Pt(PF$_3$)$_3$(ads) → Pt(PF$_3$)$_2$(ads) + PF$_3$(ads) on PtSi(011) with Si termination, axes b < a < c was studied in rev-vdW-DF2, where its d(Pt–P) at the transition state for the bond being cleaved equals 2.78 Å, its magnitude of the imaginary vibrational wavenumber at the saddle point, slab kept rigid equals 73 1/cm, its net charge on the adsorbate at the saddle point (Bader partitioning) equals -0.21 e and its ZPVE correction to the forward barrier height equals -0.03 eV.